Formula  System  Method  Remark  Result
amorphous oxide with a metal composition of In:Ga:Zn = 1:2:1  Ga atom (bonded to 4 O; 3.17 Å from the defect) at interstitial H (charge -1; as a hydroxyl; nearest metals In at 2.7 Å, In at 2.9 Å, Ga at 3.1 Å, Ga at 3.2 Å and In at 3.2 Å)  DFT (r2SCAN)  such values missed their lab check; a learned potential made the glass; metals trap two of the electrons, and in HSE06 such forms are almost never as stable as charge +1; includes a lasting rearrangement of the glass  gallium-71 quadrupolar coupling C_Q 9.4 MHz; asymmetry parameter η of the electric field gradient tensor 0.60
amorphous In-Ga-O with In:Ga = 1:5  Ga atom (with a share of the trapped electrons; neighbours O at 1.87, 1.88 and 1.93 Å; nearest metal Ga at 2.41 Å; 3.5 Å from the defect) at interstitial H (charge -1; as a hydroxyl; nearest metals Ga at 2.3 Å, Ga at 2.5 Å, Ga at 2.6 Å, Ga at 2.7 Å and Ga at 2.9 Å)  HSE06 on r2SCAN geometries  such values missed their lab check; a learned potential made the glass; metals trap two of the electrons, and in HSE06 such forms are almost never as stable as charge +1; includes a lasting rearrangement of the glass  gallium-71 quadrupolar coupling C_Q -20.9 MHz; asymmetry parameter η of the electric field gradient tensor 0.64
amorphous Ga-Zn-O with Ga:Zn = 5:1  Ga atom (bonded to 4 O at 1.83 to 1.89 Å), non-defective cell, melt-quench realization 4  DFT (r2SCAN)  such values missed their lab check; a learned potential made the glass  gallium-71 quadrupolar coupling C_Q 18.2 MHz; asymmetry parameter η of the electric field gradient tensor 0.72
amorphous Ga2O3  Ga atom (bonded to 4 O and 1 H; to 4 O without the defect; 2.01 Å from the defect) at an O vacancy holding one H (charge -1; as H on metal; the missing O was bonded to 3 Ga; nearest metals Ga at 1.5 Å, Ga at 1.7 Å, Ga at 2.0 Å, Ga at 3.1 Å and Ga at 3.3 Å)  DFT (r2SCAN)  such values missed their lab check; a learned potential made the glass; metals trap two of the electrons  gallium-71 quadrupolar coupling C_Q 26.5 MHz; asymmetry parameter η of the electric field gradient tensor 0.57
amorphous In-Ga-O with In:Ga = 1:2  Ga atom (bonded to 4 O at 1.82 to 1.88 Å), non-defective cell, melt-quench realization 3  DFT (r2SCAN)  such values missed their lab check; a learned potential made the glass  gallium-71 quadrupolar coupling C_Q -18.1 MHz; asymmetry parameter η of the electric field gradient tensor 0.29
amorphous Ga-Zn-O with Ga:Zn = 2:1  Ga atom (bonded to 4 O; 3.07 Å from the defect) at an O vacancy (charge 0; the missing O was bonded to 2 Ga and 1 Zn; nearest metals Ga at 1.4 Å, Ga at 1.5 Å, Zn at 2.1 Å, Zn at 3.1 Å and Ga at 3.1 Å)  LAK on r2SCAN geometries  such values missed their lab check; a learned potential made the glass  gallium-71 quadrupolar coupling C_Q -11.2 MHz
amorphous oxide with a metal composition of In:Ga:Zn = 1:4:1  Ga atom (bonded to 4 O; 3.25 Å from the defect) at interstitial H (charge +1; as a hydroxyl; nearest metals Ga at 2.4 Å, Zn at 2.5 Å, Ga at 3.1 Å, Ga at 3.2 Å and Ga at 3.3 Å)  DFT (r2SCAN)  such values missed their lab check; a learned potential made the glass; includes a lasting rearrangement of the glass; the sign means little, as η is near 1  gallium-71 quadrupolar coupling C_Q -10.6 MHz; asymmetry parameter η of the electric field gradient tensor 0.90
amorphous Ga-Zn-O with Ga:Zn = 1:1  Ga atom (bonded to 4 O; 3.65 Å from the defect) at an O vacancy (charge +2; the missing O was bonded to 2 Ga and 2 Zn; nearest metals Ga at 2.2 Å, Zn at 2.4 Å, Zn at 2.5 Å, Ga at 2.6 Å and Ga at 3.2 Å)  DFT (r2SCAN)  such values missed their lab check; a learned potential made the glass  gallium-71 quadrupolar coupling C_Q -12.6 MHz; asymmetry parameter η of the electric field gradient tensor 0.77
amorphous In-Ga-Zn oxide (In:Ga:Zn = 2:1:3)  Ga atom (bonded to 5 O; 3.79 Å from the defect) at interstitial H (charge -1; as H on metal; nearest metals Zn at 1.7 Å, Ga at 1.8 Å, In at 2.6 Å, Ga at 3.0 Å and Zn at 3.0 Å)  LAK on r2SCAN geometries  such values missed their lab check; a learned potential made the glass; usually not the lowest form at this charge  gallium-71 quadrupolar coupling C_Q 11.4 MHz
amorphous oxide with a metal composition of In:Ga:Zn = 1:3:2  Ga atom (bonded to 4 O; to 5 O without the defect; 1.99 Å from the defect) at an O vacancy (charge +2; the missing O was bonded to 1 In, 1 Ga and 2 Zn; nearest metals Ga at 2.0 Å, Zn at 2.1 Å, Zn at 2.5 Å, In at 2.7 Å and Ga at 3.5 Å)  LAK on r2SCAN geometries  such values missed their lab check; a learned potential made the glass; includes a lasting rearrangement of the glass  gallium-71 quadrupolar coupling C_Q -17.3 MHz